orthorhombic ordered Cd0.4Zn0.6S0.6Se0.4 in Imm2, orthorhombic / DFT-PBEsol / hole mass (harmonic mean over directions) 0.287 m_e / shear modulus (Hill average) 24.30 GPa / Young's modulus (Hill average) 64.94 GPa / Poisson's ratio (Hill average) 0.336 / longitudinal speed of sound in a polycrystal 4.450 km/s
NaLiRaSnSe4 in I-4 / DFT-PBEsol / hole mass (harmonic mean over directions) 1.176 m_e / shear modulus (Hill average) 14.83 GPa / Young's modulus (Hill average) 38.42 GPa / highest zone-centre vibration of the computed cell 341.3 cm⁻¹ / energy of mixing from Li2RaSnSe4 and Na2RaSnSe4 in the I-42m structure -10.19 meV/atom / Poisson's ratio (Hill average) 0.295
monoclinic AgLaSrTe3 in P2_1/m, monoclinic / DFT-r2SCAN / hole mass (harmonic mean over directions) 0.493 m_e / shear modulus (Hill average) 18.12 GPa / Young's modulus (Hill average) 46.62 GPa / Poisson's ratio (Hill average) 0.286 / longitudinal speed of sound in a polycrystal 3.220 km/s / transverse speed of sound in a polycrystal 1.762 km/s
monoclinic BaSbO3 in C2/m, monoclinic / DFT-r2SCAN (remark: doubtful) / hole mass (harmonic mean over directions) 0.604 m_e
tetragonal AlSc2Cu3SiSe8 in P-4, tetragonal / TASK (remark: doubtful) / hole mass (harmonic mean over directions) 4.438 m_e
ScPb2BiO6 in P21/c / DFT-r2SCAN / hole mass (harmonic mean over directions) 2.480 m_e
monoclinic CuI2Br in P2_1/m, monoclinic / DFT (LDA) / hole mass (harmonic mean over directions) 1.141 m_e / shear modulus (Hill average) 12.58 GPa / Young's modulus (Hill average) 32.87 GPa / Poisson's ratio (Hill average) 0.307 / longitudinal speed of sound in a polycrystal 2.778 km/s / transverse speed of sound in a polycrystal 1.467 km/s
monoclinic ordered Sc0.25In0.25Al0.5N in C2/m, monoclinic / r²SCAN+rVV10 (remark: doubtful) / hole mass (harmonic mean over directions) 0.571 m_e
monoclinic ordered MgSi0.5Ge0.5PAs in C2, monoclinic / GLLB-SC / hole mass (harmonic mean over directions) 0.346 m_e
SnGe3SeSTe2 in Pm / DFT-r2SCAN / hole mass (harmonic mean over directions) 0.053 m_e
tetragonal Cd2SePo in I-42d, tetragonal / DFT-HSE06 / hole mass (harmonic mean over directions) 0.129 m_e
orthorhombic ordered Cd0.25Zn0.25Hg0.5S0.25Te0.75 in Amm2, orthorhombic / DFT-r2SCAN (remark: doubtful: the gap is so narrow that the bands may be inverted) / hole mass (harmonic mean over directions) 0.074 m_e